DFT results

[RPBE] the Σ17 (410)[001] symmetric tilt grain boundary in fcc Al (remark: not checked against measurements): W_sep = 1.36 J m⁻²
[r²SCAN] Σ27 (115)[1-10] symmetric tilt grain boundary in fcc Cu (remark: not checked against measurements; may depend on the cell's size): W_sep = 3.08 J m⁻²
[r²SCAN] hcp Ru (10-15)[1-210] symmetric tilt grain boundary (remark: not checked against measurements): W_sep = 4.60 J m⁻²
[RPBE] junction of two bcc Mo(110) electrodes separated by O at 7.1 atoms per nm², listed in order from bottom to top, close-packed rows aligned in plane (remark: the same calculation in r2SCAN missed its lab check; an idealized interface; a lower structure may exist): work of separation for the easiest cleavage plane = 2.42 J m⁻²
[r²SCAN] Σ41 (443)[1-10] symmetric tilt grain boundary in CsCl-type RhAl (remark: not checked against measurements; a lower structure may exist): W_sep = 3.12 J m⁻²
[PBEsol] (302)[010] STGB in rutile TiO2 (remark: not checked against measurements; may depend on the cell's size; a lower structure may exist; the boundary is a wide layer): W_sep = 1.36 J m⁻²
[r²SCAN] Σ19 (331)[1-10] STGB of CsCl-type IrAl (remark: not checked against measurements): W_sep = 3.04 J m⁻²
[RPBE] Σ9 (114)[1-10] symmetric tilt grain boundary in CsCl-type NiAl (remark: not checked against measurements): W_sep = 3.05 J m⁻²
[PBEsol] Σ11 (113)[1-10] symmetric tilt grain boundary in diamond-cubic Si (remark: not checked against measurements): W_sep = 2.60 J m⁻²
[RPBE] (41-54) twin boundary of MoP in its WC-type structure (remark: not checked against measurements): W_sep = 2.19 J m⁻²
[RPBE] Σ21 (4-21)[11-2] symmetric tilt grain boundary in bcc Ta (remark: not checked against measurements): W_sep = 3.61 J m⁻²
[r²SCAN] junction of two bcc W(110) electrodes separated by S at 7 atoms per nm², listed in order from bottom to top, close-packed rows aligned in plane (remark: this method missed its lab check; an idealized interface; the parted faces rebuild): work of separation for the easiest cleavage plane = 3.23 J m⁻²
[PBEsol] β-Ga2O3 (-201) twin boundary (remark: not checked against measurements): W_sep = 1.60 J m⁻²
[r²SCAN] the Σ3 (771)/(113)[1-10] asymmetric tilt grain boundary in rock-salt MgO (remark: not checked against measurements): W_sep = 2.75 J m⁻²
[r²SCAN] Σ11 [1-10](332) symmetrical tilt grain boundary in fcc iridium (remark: not checked against measurements): W_sep = 4.09 J m⁻²
[PBEsol] [1-10] asymmetric tilt boundary Σ9 (771)/(-5-57) in fcc-Rh (remark: not checked against measurements): W_sep = 4.12 J m⁻²